DFT results

Formula & System & Method & Remark & Result \\
\hline
a 4-layer stack of WS2 in AbA BcB CbC BcB stacking & sites lettered from the bottom, anions in capitals & rev-vdW-DF2 & not checked against measurements & VB edge position relative to E$_{vac}$ on the upper side -5.397 eV; conduction band minimum relative to the top vacuum level -4.286 eV \\
Si dangling-bond defect of the Si_2O≡Si type near the interface of SiO$_2$ on Si(001) & 1.2 Å into the Si from interface 1, total charge 0, reaction: Si• + H2O → Si-OH + H & HISS & one path at one site in one model; the released atom ends up bonded, not free; an end point may not be fully relaxed; the path dips below its start; not checked against measurements & E$_{IS}$ − E(DB⁰) − E(H$_2$O, gas) -0.18 eV \\